With DFT (r2SCAN), we obtain for Sc$_2$TeS$_2$ (space group Fddd, orthorhombic) a calculated density of 3.82 g/cc, a formation energy with respect to competing phases of 38 meV per atom and a cohesive energy of the solid of 5.15 eV atom⁻¹.

Calculations on HgCdIn6Ge6Sb2O28 (space group C2/m) with DFT (r2SCAN) yield a calculated density of 7.30 g/cc, a formation energy with respect to competing phases of 9 meV per atom and a cohesive energy of the solid of 4.53 eV atom⁻¹.